First-principles data

K2CdThO4 (P2/m) / DD-r2SCANH with spin-orbit coupling / calculated electronic band gap 4.92 eV
IrZnGa (Pnma) / DFT-r2SCAN / calculated electronic band gap 0.00 eV
MoS3 (P21/m) / DFT-HSE06 / calculated electronic band gap 1.12 eV
InHf2SbO8 (C2/m) / an optimally tuned hybrid with spin-orbit coupling / calculated electronic band gap 4.97 eV
ZnInF3 (Pm-3m) / DFT-HSE06 / calculated electronic band gap 3.59 eV
YRh2Si2 (I4/mmm) / DFT-r2SCAN / calculated electronic band gap 0.00 eV
RbBiF4 (P21/m) / DFT-r2SCAN / calculated electronic band gap 5.30 eV
LaNiSi (I41md) / DFT-r2SCAN / calculated electronic band gap 0.00 eV [observed: band gap = 0 eV (a metal, no gap)]
LiTaWO6 (R3) / DFT-HSE06 / calculated electronic band gap 4.48 eV
Cs3Cu3Nb2Te8 (C2/c) / DFT-HSE06 / calculated electronic band gap 1.71 eV
Rb2Yb5Si12 (Immm) / r2SCAN+rVV10 / calculated electronic band gap 0.00 eV
CuThNTe (P4/nmm) / DFT-HSE06 / calculated electronic band gap 1.82 eV
HfNF (P213) / DFT-r2SCAN / calculated electronic band gap 3.34 eV
CaAl2ThO6 (P21/m) / DD-r2SCANH with spin-orbit coupling / calculated electronic band gap 7.46 eV
Ba2UO5 (Pnma) / DFT-r2SCAN / calculated electronic band gap 2.24 eV
SbIO6 (P312) / DFT-HSE06 / calculated electronic band gap 3.93 eV
Li2CuI3 (Imm2) / r2SCAN+rVV10 / calculated electronic band gap 2.96 eV
Cu2HfBr6 (C2/m) / DFT-HSE06 / calculated electronic band gap 3.25 eV
Rh2VSn (Fm-3m) / DFT-r2SCAN / calculated electronic band gap 0.00 eV
ZnInGaS4 (I-4) / DFT-HSE06 / calculated electronic band gap 3.09 eV
Ba3Si6O12N2 (P-3) / DFT-HSE06 / calculated electronic band gap 6.35 eV [observed: optical gap = 5.25 eV (powder, Tauc plot with exponent 1/2, diffuse reflectance)]
Dy3Ni6Si2 (Im-3m) / DFT-r2SCAN (remark: 4f levels left out) / calculated electronic band gap 0.00 eV
NaLaFeH6 (F-43m) / DFT-HSE06 / calculated electronic band gap 3.75 eV
Tl2SrXeS2 (R-3m) / DFT-HSE06 / calculated electronic band gap 2.79 eV
Na2SiO2(OH)2 (C2) / DFT-HSE06 / calculated electronic band gap 6.28 eV
Sc3Os3GeSi2 (P-62m) / DFT-r2SCAN / calculated electronic band gap 0.00 eV
Na3Mg2SbO6 (C2/m) / DFT-HSE06 / calculated electronic band gap 5.14 eV
Al2TeS2 (Cmc21) / r2SCAN+rVV10 / calculated electronic band gap 2.65 eV
PdHfS4 (P-3m1) / DFT-HSE06 / calculated electronic band gap 1.20 eV
GaZrSbO6 (P312) / DFT-HSE06 / calculated electronic band gap 5.11 eV
triclinic Mg2V2O7 / DFT-r2SCAN / calculated electronic band gap 3.12 eV
CaLa2PtGe2 (P21/m) / DFT-r2SCAN / calculated electronic band gap 0.00 eV